{"compound": "amorphous InGaZnO4 of low density (5.24 g/cm³)", "system": "H atom (of a hydroxyl; nearest O at 0.972 and 2.15 Å; its O has In at 2.22 Å (which has 5 O), In at 2.23 Å (6 O), In at 2.41 Å (3 O)) at interstitial H (charge -1; as a hydroxyl; nearest metals In at 2.5 Å, In at 2.7 Å, Zn at 2.8 Å, In at 2.8 Å and In at 3.1 Å)", "method": "LAK on r2SCAN geometries", "remark": "such values missed their lab check, which had only other elements; a learned potential made the glass; metals trap two of the electrons, and in HSE06 such forms are almost never as stable as charge +1; includes a lasting rearrangement of the glass", "²H C_Q [MHz]": 0.282, "EFG tensor asymmetry": 0.04}
{"compound": "amorphous InGaZnO_x (In/Ga/Zn molar ratio 2/1/2)", "system": "O atom (bonded to 2 In and 2 Zn; 3.07 Å from the defect) at an O vacancy (charge 0; the missing O was bonded to 2 In and 2 Zn; nearest metals Zn at 1.8 Å, In at 1.9 Å, Zn at 2.2 Å, In at 2.5 Å and In at 2.9 Å)", "method": "DFT (r2SCAN)", "remark": "such values missed their lab check; a learned potential made the glass; it may ionize in a larger cell", "¹⁷O quadrupole coupling C_Q (eQV_zz/h) [MHz]": 3.09, "EFG tensor asymmetry": 0.59}
{"compound": "perovskite SrTiO3", "system": "(111) film clamped to the lattice of SrRuO3, space group R3c, pseudocubic axes a ≤ b ≤ c", "method": "DFT (PBEsol)", "remark": "the same calculation in PBEsol on the r2SCAN+rVV10 structure missed its lab check", "aa component of the electronic dielectric tensor": 6.14, "relative permittivity at optical frequencies for E ∥ b": 6.14, "ε^∞_cc": 6.17}
{"compound": "1,2,4-triazole adsorbed on amorphous Al2O3 with 7.2 OH per nm²", "system": "coverage 0.90 per nm², intact", "method": "r2SCAN+rVV10", "remark": "one small patch, and a learned potential made the glass; the surface is metastable, as it has a lower form", "shortest bond from adsorbate N to surface Al [Å]": 2.02, "shortest H···O hydrogen-bond distance (adsorbate N-H donor) [Å]": 1.83, "largest change in d(N–H) from the free to the adsorbed molecule [Å]": 0.037, "largest change in d(C–N) from the free to the adsorbed molecule [Å]": -0.014, "largest change in d(C–H) from the free to the adsorbed molecule [Å]": 0.002}
{"compound": "gaseous Si(OMe)⁺", "system": "singlet, cation of: methoxosilicon", "method": "ωB97X-D3(BJ)", "zero-point energy correction [eV]": 1.165, "lowest harmonic frequency [1/cm]": 185, "highest ν_harm [1/cm]": 3225}
{"compound": "the reaction Ru(dmbd)(CO)3* + O* → Ru(CO)3* + CH3C(CH2)C(CH3)CH2O* on Ru(10-15)", "system": "dmbd: 2,3-dimethylbutadiene", "method": "optB88-vdW//rev-vdW-DF2", "remark": "this method puts whole depositions too far uphill", "ΔrE for separately adsorbed species [eV]": -0.60}
{"compound": "4H-CSi", "space_group": "P63mc", "system": "Cu_Si defect, at the h site of Si, total magnetic moment 3 μ_B for q = 0 and 2 μ_B for q = -1", "method": "r2SCAN + one-dimensional multiphonon theory with HSE06 coupling", "remark": "from an extrapolated curve; other routes probably dominate; such values missed their lab check badly, and real capture can be far faster", "electron-capture cross section of the 0 charge state at 300 K, direct multiphonon process [cm²]": 1e-23}
{"compound": "amorphous gallium zinc oxide (1:1 Ga:Zn) with one O replaced by Cl", "system": "on a host O site, original nearest neighbours Ga (1.84 Å), Ga (1.86 Å) and Zn (1.94 Å)", "method": "DFT (r2SCAN)", "remark": "a learned potential made the glass; not checked against measurements; one site in one model", "ΔE_rxn of O vacancy filling (½Cl2 reference, charge 0 → +1, EF = EC, negative when favored) [eV]": -1.43, "ΔE_rxn of O vacancy filling (½Cl2 reference, charge +2 → +1, EF = EC, negative when favored) [eV]": -2.09}
{"compound": "La4Pb3", "space_group": "I-43d", "system": "r2SCAN-relaxed structure", "method": "PBEsol + Boltzmann transport with a constant relaxation time", "remark": "the same calculation in r2SCAN missed its lab check on Hall coefficients for a constant mean free path; its Fermi surface is small, so slight doping could change this greatly; it has a gap, or nearly one, in some functional, so may be no metal; the mean Hall coefficient's sign depends on the scattering that is assumed", "ordinary Hall coefficient for ωcτ ≪ 1 at 295 K (RH < 0 for electrons) [×10⁻¹⁰ m³/C]": 201}
{"compound": "reaction RhCp(CO)2* + O* → RhCp(CO)* + CO2* on Rh(111) precovered with 5.1 O per nm²", "system": "surface cell area 1.57 nm²", "method": "r2SCAN+rVV10//rev-vdW-DF2", "remark": "the same calculation in rev-vdW-DF2 missed its lab check on clean surfaces' barriers; the barrier may be too high, as the path starts above the reactants' lowest state; the slab's lower magnetic state isn't used; the clean surface's cell may differ in width", "change in transition-state energy from the clean surface, with both energies relative to the gas [eV]": 1.02}
{"compound": "Al3Zr", "space_group": "I4/mmm", "system": "Zr vacancy, D023 structure", "method": "LAK + defect scattering theory", "remark": "not checked against measurements", "isotropic average of the dilute-limit defect resistivity per at.% [μΩ cm per at.%]": 43.5}
{"compound": "an interstitial N2 molecule in amorphous In-Ga-Zn oxide (In:Ga:Zn = 1:1:2)", "system": "at a site beside a void where it rests at charge 0 as an N2 molecule, with N bonded to no metal, and N bonded to In at 2.57 Å, Fermi level at the conduction band minimum, against N2 gas", "method": "hybrid DFT (HSE06)", "remark": "a learned potential made the glass; not checked against measurements; without dispersion; one site in one model", "charged-state formation energy (q = 0) [eV]": 1.25}
{"compound": "Ge(100)-(2×1)-H phase with all dimers doubly occupied as H–Ge–Ge–H", "system": "band of the symmetric Hf-Cl stretch of Cl bonded to Hf (one mode per cell) at the reacting site after the step Ge-H* + HfCl4 → Ge-HfCl3* + HCl, cell area 1.3 nm²", "method": "r2SCAN+rVV10", "remark": "the product may have lower forms", "d_avg of the bonds involved in the stretching mode [Å]": 2.305, "Cartesian interatomic force constant along the bond [eV/Å²]": 16.0}
{"compound": "amorphous Si3N4 with 4.3×10¹⁴ cm⁻² NH2 and 4.3×10¹⁴ cm⁻² NH", "system": "reaction N-H* + HfCp(NMe2)3 → N-Hf(C5H5)(NMe2)2* + HNMe2 (HfCp(NMe2)3 = (cyclopentadienyl)tris(dimethylamido)hafnium) at a full inhibitor layer of trichloro(propyl)silane (bound by Si(nPr)Cl3 + H* → SiC3H7Cl2* + HCl; 2.6 per nm²), at a gas pressure of 10 Pa, in a 1.16 nm² simulation cell", "method": "transition-state theory on r2SCAN+rVV10", "remark": "not checked against measurements; from a constrained structure, not a true saddle; its edge-sharing tetrahedra may be unusually reactive; one patch of a glass that a learned potential made; the slab has a lower form; with estimated vibrations", "Arrhenius activation energy for reaction from the adsorbed state (250 °C) [eV]": 3.34, "log10 A (s⁻¹), reaction from the adsorbed state, 250 °C": 11.0, "log10 of the rate constant from the adsorbed state in s⁻¹ at 250 °C": -21.2, "log10 of the probability of reaction per gas-surface collision at 250 °C": -33.8}
{"compound": "interstitial C near the interfaces of SiO2 on 4H-SiC(0001) and (000-1)", "system": "0.7 Å into the 4H-SiC from interface 2, the C face, (000-1), of 4H-SiC against SiO2, bonded to 1 C + 3 Si at charge +2, bonded to 1 C + 1 H + 2 Si at charge -2", "method": "hybrid DFT (HSE06)", "remark": "one site in one model; this method missed its lab check", "+2/+1 CTL referenced to the 4H-SiC VBM [eV]": 0.54, "EC − E(+2/+1) for 4H-SiC [eV]": 2.60, "ε(+2/+1) − E_VBM, a-SiO2 [eV]": 2.89, "trap depth below the conduction band of amorphous SiO2, +2/+1 transition [eV]": 4.58, "+1/0 CTL referenced to the 4H-SiC VBM [eV]": 1.18, "EC − E(+1/0) for 4H-SiC [eV]": 1.95}
{"compound": "amorphous In-Ga-Zn oxide (In:Ga:Zn = 2:1:3)", "system": "In atom (bonded to 6 O; 3.32 Å from the defect) at an O vacancy (charge 0; the missing O was bonded to 2 In and 1 Zn; nearest metals Zn at 1.7 Å, In at 1.9 Å, In at 2.1 Å, In at 3.3 Å and Zn at 3.5 Å)", "method": "DFT (r2SCAN)", "remark": "not checked against measurements; a learned potential made the glass; it may ionize in a larger cell; with the core hole its sign may differ", "initial-state chemical shift of the In 1s binding energy from its mean in the defect-free film [eV]": 0.05, "initial-state chemical shift of the In 1s XPS binding energy from the same atom's defect-free value [eV]": 0.03}
{"compound": "ferroelectric orthorhombic HfO2", "system": "H_i-Vac_Hf associate, ground-state configuration in each charge state", "method": "DFT (r2SCAN)", "remark": "not checked against measurements", "minimum eigenvalue of the elastic dipole tensor P(q = -1), electron chemical potential at the VBM (positive for a defect that expands the host) [eV]": -2.1, "elastic dipole P_mid (intermediate eigenvalue, positive for outward expansion of the crystal), charge -1, EF = VBM [eV]": 7.4, "largest elastic dipole eigenvalue at charge -1, Fermi energy at the valence-band maximum (positive if the lattice expands) [eV]": 14.6}
{"compound": "aqueous-phase [Zr(C4H4O6)(H2O)6]2+", "system": "square antiprismatic, singlet, ligand bound by 1 alcohol O and 1 carboxyl O, protonated at alcohol O and carboxyl O; ligand, in any protonation state: L-tartrate", "method": "B3LYP-D4/C-PCM with no outer waters", "oxygen–hydrogen bond length for the most positive hydrogen [Å]": 0.972, "vibrational ZPE [kJ mol⁻¹]": 636.8, "coordination number of Zr": 8}
{"compound": "low-cristobalite SiO2(101) with 4.9 single silanol groups per square nanometre", "system": "reaction O-SiPh(OMe)2* + H2O + H2O → O-SiPh(OH)(OMe)* + MeOH + H2O (co-reactant's ligand exchange; following O-H* + SiPh(OMe)3 → O-SiPh(OMe)2* + MeOH; the grafted Si is bonded to one O of the surface), 1.63 nm² surface cell", "method": "ωB97M-V//r2SCAN+rVV10", "remark": "r2SCAN+rVV10 missed its lab check on barriers; a higher saddle may lie on the way", "activation energy with respect to the adsorbed reactant [eV]": 1.23, "ΔE‡ measured from the infinitely separated reactants [eV]": -0.03, "ΔE‡_rev (adsorbed products) [eV]": 0.99, "effective energy barrier including the desorption step (largest climb from any state to any later state) [eV]": 1.34}
{"compound": "Ga–As bond cleavage in GaCl2(H2O)-AsH2 (a cluster model of GaAs) by HBr in aqueous solution", "system": "microsolvated by 3 additional H2O, c(preassociated etchant) = 1 mol/L, entering ligand first adds to the metal center", "method": "LC-ωPBE-D3(BJ)/SMD//B3LYP-D4", "remark": "this method missed its lab check; the metal has fewer neighbors than in many solids, so may react far more easily than its film; the metal may hold too few waters; ωB97M-V's barriers on metals are below measured ones", "ΔG‡ at 25 °C (maximum rise in G from the reactants or any prior minimum) [kJ mol⁻¹]": 29.8, "log10(k_Eyring/s⁻¹) per bond at 25 °C with 1 mol/L pre-associated etchant": 7.6}
{"compound": "MoSi2", "space_group": "I4/mmm", "system": "suspended (110)-oriented film, 0.91 nm in thickness,, 4-atomic-layer-thick film", "method": "PBEsol on rescaled r2SCAN geometries", "DOS at EF [states/(eV atom)]": 0.333}
{"compound": "amorphous In-Ga-Zn oxide (In:Ga:Zn = 5:1:3)", "system": "O atom (bonded to 1 Ga and 2 Zn; 3.34 Å from the defect) at an O vacancy (charge +2; the missing O was bonded to 1 In, 1 Ga and 2 Zn; nearest metals Zn at 2.0 Å, Zn at 2.3 Å, In at 2.6 Å, Ga at 2.9 Å and Ga at 3.2 Å)", "method": "DFT (r2SCAN)", "remark": "such values missed their lab check; a learned potential made the glass; includes a lasting rearrangement of the glass", "¹⁷O quadrupole coupling C_Q (eQV_zz/h) [MHz]": 3.59, "EFG tensor asymmetry": 0.61}
{"compound": "chlorine impurity at the Σ5 (210)[001] symmetric tilt boundary in fcc iridium", "system": "substitutional solute on the Ir site, 6.05 atoms nm⁻²", "method": "PBEsol+SOC + Landauer transport", "remark": "the same calculation in r2SCAN missed its lab check on pure metals' clean boundaries", "change in specific resistance relative to the clean grain boundary [fΩ m²]": 0.323, "ASR (area-specific resistance) [fΩ m²]": 0.822, "mean electron reflectivity [%]": 61.7, "specific Landauer conductance (per unit area) [×10¹⁵ S/m²]": 0.7503}
{"compound": "gas-phase dissociation ZnEt(CF3) → ZnEt + CF3", "method": "ωB97M-V//ωB97X-D3(BJ)", "remark": "not checked against measurements", "bond dissociation energy (BDE) at 0 K [eV]": 3.24}